BiNiCe (space group #216) was studied in DFT-r2SCAN, where its modulus of rigidity (G) equals 43 GPa and its modulus of elasticity in tension equals 110 GPa.